{"compound": "Zn₃V₄(PO₄)₆", "space_group": "P-1, triclinic", "system": "(001) surface, top layer O, then V, O and P, from the bulk band edges", "method": "r2SCAN+U", "E_vac − E_VBM [eV]": 5.96}
{"compound": "SrRuF₆ (strontium ruthenium fluoride)", "space_group": "P-1, triclinic", "system": "(01-1) surface, top layer F, then F, F and SrRu, from the bulk band edges", "method": "hybrid DFT (HSE06)", "CBM depth below vacuum [eV]": 5.81}
{"compound": "Sr₅Ag₂Zn intermetallic", "space_group": "I4/mcm, tetragonal", "system": "(101) surface, top layer a half-occupied layer of Sr, then Sr and Ag", "method": "DFT (r2SCAN)", "work function Φ [eV]": 2.52}
{"compound": "LaCuSe₂ (lanthanum copper selenide)", "space_group": "P2₁/c, monoclinic", "system": "Br_Se, 4e site (0.41, 0.11, 0.72)", "method": "hybrid DFT (HSE06)", "remark": "further charges may be stable", "trap level Et − Ev (1+/0) [eV]": 1.71, "trap depth Ec − Et (1+/0) [eV]": 0.02}
{"compound": "HfS₂ (hafnium sulfide)", "space_group": "R-3m, rhombohedral", "system": "O_S, 6c site at fractional coordinates (0, 0, 0.21), growth optimized for forming this defect", "method": "r2SCAN+rVV10 with HSE06 band edges", "formation energy in the 0 charge state with the Fermi level at the valence band maximum [eV]": 0.56}
{"compound": "ordered Ga₁.₇₅Al₀.₂₅O₃", "space_group": "P-1, triclinic", "system": "(010) surface, top layer O, then Ga, O, Ga, 2 O, Ga, O, Ga, O, O and Al", "method": "DFT (r2SCAN)", "occupied surface-state energy relative to the VBM [eV]": 0.61, "directionally averaged tensile surface stress [N/m]": -0.8}
{"compound": "Cu₂MgSnTe₄ (copper magnesium tin telluride)", "space_group": "I-4, tetragonal", "system": "Sb_Sn", "method": "r2SCAN+rVV10 with HSE06 band edges", "no-phonon line energy for electron trapping by the defect in charge state +1 [eV]": 0.39, "lattice relaxation energy for electron capture by the +1 charge state [eV]": 0.09, "PL band maximum ħω_max for radiative capture of a CBM electron in charge state +1 [eV]": 0.30, "spectral width of the emission at T = 300 K (e⁻ capture, initial q = +1) [eV]": 0.16}
{"compound": "Ge₃As₂P", "space_group": "C2/m, monoclinic", "method": "r2SCAN+rVV10", "exfoliation energy [meV/Å²]": 19.0, "exfoliation energy per atom [meV/atom]": 65, "monolayer ionization energy [eV]": 5.69, "single-layer electron affinity [eV]": 3.79}
{"compound": "P₂N₆H₁₀S", "space_group": "P2₁/c, monoclinic", "system": "V_S", "method": "DD-RSH-CAM", "trap level Et − Ev (2+/1+) [eV]": 2.01, "trap depth Ec − Et (2+/1+) [eV]": 5.29, "trap level Et − Ev (1+/0) [eV]": 2.34, "trap depth Ec − Et (1+/0) [eV]": 4.96, "trap level Et − Ev (0/1-) [eV]": 6.58, "trap depth Ec − Et (0/1-) [eV]": 0.72}
{"compound": "barytocalcite BaCa(CO₃)₂", "system": "V_O, Wyckoff 4f, x = 0.35, y = 0.54, z = 0.11", "method": "hybrid DFT (HSE06)", "remark": "further charges may be stable", "trap level Et − Ev (2+/0) [eV]": 2.50, "trap depth Ec − Et (2+/0) [eV]": 4.22, "trap level Et − Ev (0/1-) [eV]": 5.62, "trap depth Ec − Et (0/1-) [eV]": 1.11, "trap level Et − Ev (1-/2-) [eV]": 6.33, "trap depth Ec − Et (1-/2-) [eV]": 0.39}
{"compound": "(Bi₀.₉₆₆₅B₀.₀₃₃₅)₂Te₃", "space_group": "R-3m, rhombohedral", "system": "random substitutional alloy", "method": "r2SCAN+rVV10", "remark": "The cell didn't keep the structure that is given, since its atoms moved up to 1.2 Å from their sites, so its values are those of a distorted form", "mean bond length dav(Bi–Te) [Å]": 3.16, "mean bond length dav(B–Te) [Å]": 3.18}
{"compound": "4H-SiC", "system": "V_C-Hᵢ", "method": "DFT (r2SCAN)", "trap level Et − Ev (3+/1+) [eV]": 0.40, "trap level Et − Ev (1+/0) [eV]": 1.53, "trap level Et − Ev (0/1-) [eV]": 2.22}
{"compound": "Bi₄Cu₄S₉ (bismuth copper sulfide)", "space_group": "Pnma, orthorhombic", "system": "Cl_S, 4c site at fractional coordinates (0.03, 0.25, 0.88), growth optimized for forming this defect", "method": "r2SCAN with HSE06 band edges", "formation energy in the +1 charge state with the Fermi level at the valence band maximum [eV]": -0.39, "formation energy in the -1 charge state with the Fermi level at the valence band maximum [eV]": 2.40}
{"compound": "Ta3W", "space_group": "Immm", "system": "(011) surface, ending in Ta over Ta and W", "method": "DFT (r2SCAN)", "work function Φ [eV]": 3.86}
{"compound": "BiTa₇O₁₉ (bismuth tantalum oxide)", "space_group": "P-6c2, hexagonal", "method": "DFT (r2SCAN)", "calculated direct gap Eg^dir [eV]": 3.60, "calculated SOC-corrected band gap [eV]": 3.26}
{"compound": "Ag₂MgSiTe₄", "space_group": "I-42m, tetragonal", "system": "Si_Mg", "method": "r2SCAN+rVV10 with HSE06 band edges", "remark": "further charges may be stable", "spectral width of the emission at T = 300 K (e⁻ capture, initial q = +1) [eV]": 0.34}
{"compound": "MgZrN2", "space_group": "R-3m", "system": "Ni on Zr's site", "method": "r2SCAN with HSE06 band edges", "remark": "further charges may be stable", "unpaired-electron count n_unp at a net charge of 0": 0.00, "unpaired-electron count n_unp at a net charge of -1": 1, "unpaired-electron count n_unp at a net charge of -2": 2}
{"compound": "Ba2As2S5", "space_group": "Pca21", "system": "(100) surface, ending in S (out of AsS) over As (out of AsS) and S", "method": "r2SCAN+rVV10", "outward shift δz of outer S atoms with respect to mid-slab [Å]": 0.05}
{"compound": "CaMg₂Bi₂ intermetallic", "space_group": "P-3m1, trigonal", "system": "Al_Mg", "method": "r2SCAN+rVV10 with HSE06 band edges", "unpaired-electron count n_unp at a net charge of +1": 0.00, "unpaired-electron count n_unp at a net charge of 0": 1, "unpaired-electron count n_unp at a net charge of -1": 0.00}
{"compound": "MgNb₂O₆ (magnesium niobium oxide)", "space_group": "Pbcn, orthorhombic", "system": "F_O, 8d site (0.08, 0.12, 0.59)", "method": "hybrid DFT (HSE06)", "FWHM at 300 K of the luminescence from hole capture by a centre of charge 0 [eV]": 0.72}
{"compound": "Ag₂CdSiTe₂Se₂", "space_group": "C2, monoclinic", "system": "(001) surface, top layer a half-occupied layer of Cd, then Te, from the bulk band edges", "method": "r2SCAN+rVV10", "E_vac − E_VBM [eV]": 5.33}
{"compound": "RbBiCr₄O₁₄ (rubidium bismuth chromium oxide)", "space_group": "P2₁/c, monoclinic", "system": "Rb_Bi", "method": "r2SCAN with HSE06 band edges", "remark": "further charges may be stable", "trap level Et − Ev (0/2-) [eV]": 1.23, "trap depth Ec − Et (0/2-) [eV]": 2.19}
{"compound": "KGa3", "space_group": "I-4m2", "system": "neutral Ga vacancy, site 8i at 0.31 0 0.39, Ga-rich", "method": "DFT (r2SCAN)", "energy of formation with atoms fixed at their unrelaxed positions [eV]": 1.56}
{"compound": "InIrO₄ (indium iridium oxide)", "space_group": "P2₁/c, monoclinic", "system": "(100) surface, top layer O, then In", "method": "DFT (r2SCAN)", "work function Φ [eV]": 6.93}
{"compound": "Sr2Hf3O8", "space_group": "C2/m", "system": "Cl on O's site, site 4i at 0.4 0 0.54", "method": "r2SCAN with HSE06 band edges", "remark": "further charges may be stable", "trap level Et − Ev (1+/0) [eV]": 5.14, "trap depth Ec − Et (1+/0) [eV]": 0.81}
{"compound": "Ru0.5Co0.5", "space_group": "P63/mmc", "system": "random alloy", "method": "DFT (r2SCAN)", "mean nearest-neighbour Ru–Ru distance [Å]": 2.60, "average Ru–Co bond length [Å]": 2.60, "mean nearest-neighbour Co–Co distance [Å]": 2.55}
{"compound": "alpha-B", "space_group": "R-3m", "system": "(10-14) surface, ending in B over B", "method": "DFT (r2SCAN)", "directionally averaged tensile surface stress [N/m]": 0.6}
{"compound": "Ba₃Al₂S₆ (barium aluminum sulfide)", "space_group": "C2/c, monoclinic", "system": "(11-1) surface, top layer BaS, then S, from the bulk band edges", "method": "r2SCAN+rVV10", "CBM depth below vacuum [eV]": 1.78}
{"compound": "In₂(C₂O₄)(SeO₃)₂·4H₂O", "space_group": "P-1, triclinic", "system": "(010) surface, top layer H, then O", "method": "r2SCAN+rVV10", "surface energy σ [J m-2]": 0.17}
{"compound": "MgGe₂O₅", "space_group": "P-1, triclinic", "system": "(100) surface, top layer O, then Mg", "method": "DFT (r2SCAN)", "occupied surface-state energy relative to the VBM [eV]": 0.56, "directionally averaged tensile surface stress [N/m]": 1.5}
{"compound": "β-Ga₂O₃", "space_group": "C2/m, monoclinic", "system": "Ca_Ga-Gaᵢ", "method": "hybrid DFT (HSE06)", "net spin moment at charge +2 [Bohr magnetons]": 0, "net spin moment at charge 0 [Bohr magnetons]": 0}
{"compound": "ordered InAs₀.₅P₀.₅", "space_group": "P-4m2, tetragonal", "system": "Mg_In", "method": "DD-RSH-CAM", "trap level Et − Ev (0/1-) [eV]": 0.02, "trap depth Ec − Et (0/1-) [eV]": 0.90}